Compound, Space group, Method, Energy of formation [eV per atom], measured
PdNa2As2, Cmcm, PET-MAD-S 1.6+D3(BJ) (machine-learned potential), -0.51, -
R-Nb2O5, -, r²SCAN, -2.94, Nb2O5 (phase not stated): formation enthalpy = -463.2 kcal/mol (298 K)